DFT results

When the reaction O-H* + TiCp2Me2 → O-Ti(C5H5)2Me* + CH4 (first ligand exchange) on hydroxylated anatase TiO2(001), with 4.7 terminal OH per nm² (1.28 nm² cell) is calculated with transition-state theory on rev-vdW-DF2//r2SCAN+rVV10 (remark: r2SCAN+rVV10 missed its lab check on barriers), the lg(k/s⁻¹), adsorbed state → TS, at 100 °C is 11.5, the lg(k/s⁻¹), adsorbed state → TS, at 200 °C is 11.7, the lg(k/s⁻¹), adsorbed state → TS, at 300 °C is 11.8 and the lg(k/s⁻¹), adsorbed state → TS, at 400 °C is 11.9.
When the reaction PHC(CH3)3* → PC(CH3)3* + H* (decomposition of an adsorbed fragment; the group's H moves to a surface Ge atom that is bonded to its site, and its P atom bonds to a surface Ge atom that is bonded to its site) at neighbouring atoms of two dimers in one row (Ge-PHC(CH3)3 and Ge-H) on otherwise uncovered germanium (001) surface with 2×1 periodicity (2.56 nm² surface cell) is calculated with transition-state theory on rev-vdW-DF2//r2SCAN+rVV10 (remark: r2SCAN+rVV10 missed its lab check on barriers), the log10 of the rate constant in s⁻¹ at 300 °C is 6.3, the log10 of the rate constant in s⁻¹ at 400 °C is 7.3 and the log10 of the rate constant in s⁻¹ at 500 °C is 8.0.